gas-phase dissociation Mo(NtBu)2Br2 → Mo(NtBu)2Br + Br by ωB97M-V//ωB97X-D3(BJ) (remark: not checked against measurements) => 0 K bond dissociation energy 3.45 eV
gas-phase dissociation LuMe3 → LuMe2 + CH3 by B2GP-PLYP-D3(BJ)//ωB97X-D3(BJ) (remark: not checked against measurements) => 0 K bond dissociation energy 2.74 eV
gas-phase dissociation SeMe(SMe) → SeMe + SMe by ωB97M-V//ωB97X-D3(BJ) (remark: not checked against measurements) => 0 K bond dissociation energy 2.34 eV
the gas-phase dissociation CF3CH2OCF2CHF2 → CHF2CF2OCH2 + CF3, parent molecule: 1,1,2,2-tetrafluoroethyl 2,2,2-trifluoroethyl ether by r2SCAN-D4//ωB97X-D3(BJ) (remark: not checked against measurements) => 0 K bond dissociation energy 3.73 eV
gas-phase dissociation Pd(acac) → Pd + acac, acac: acetylacetonato by r2SCAN-D4//ωB97X-D3(BJ) (remark: not checked against measurements) => 0 K bond dissociation energy 3.02 eV
the gas-phase dissociation TiI → Ti + I by ωB97M-V//ωB97X-D3(BJ) (remark: not checked against measurements; includes a large, rough spin-orbit shift; a ground state's spin is unsure) => 0 K bond dissociation energy 2.84 eV
CF3 → CF2 + F (gas phase) by B2GP-PLYP-D3(BJ)//ωB97X-D3(BJ) (remark: not checked against measurements) => 0 K bond dissociation energy 3.67 eV
the gas-phase dissociation BFI2 → BFI + I by B2GP-PLYP-D3(BJ)//ωB97X-D3(BJ) (remark: not checked against measurements) => 0 K bond dissociation energy 3.36 eV
In(CF3)2 + CF3 dissociation channel of the isolated In(CF3)3 molecule by ωB97M-V//ωB97X-D3(BJ) (remark: not checked against measurements) => 0 K bond dissociation energy 2.54 eV
the gas-phase dissociation Mg(iPr)Cl → Mg(iPr) + Cl by ωB97M-V//ωB97X-D3(BJ) (remark: not checked against measurements) => 0 K bond dissociation energy 4.88 eV
RuH2F → RuH2 + F (gas phase) by CCSD(T)//ωB97X-D3(BJ) (remark: not checked against measurements; a species has a lower, rearranged form) => 0 K bond dissociation energy 4.16 eV
gas-phase dissociation tBuSH → tBu + SH, parent molecule: tert-butanethiol by B2GP-PLYP-D3(BJ)//ωB97X-D3(BJ) (remark: not checked against measurements) => 0 K bond dissociation energy 2.96 eV
HfOCl2 → HfCl2 + O (gas phase) by r2SCAN-D4//ωB97X-D3(BJ) (remark: not checked against measurements) => 0 K bond dissociation energy 7.45 eV
Cr(OH) + OH dissociation channel of the isolated Cr(OH)2 molecule by CCSD(T)//ωB97X-D3(BJ) (remark: not checked against measurements) => 0 K bond dissociation energy 4.31 eV
Ge(SH)(g) dissociating to Ge(g) and SH(g) by ωB97M-V//ωB97X-D3(BJ) (remark: not checked against measurements; an atom's spin-orbit lowering may be too small) => 0 K bond dissociation energy 3.31 eV
gas-phase dissociation PGMEA → CH3OCH2CH(CH3)OCO + CH3, parent molecule: 1-methoxy-2-propyl acetate by r2SCAN-D4//ωB97X-D3(BJ) (remark: not checked against measurements) => 0 K bond dissociation energy 3.69 eV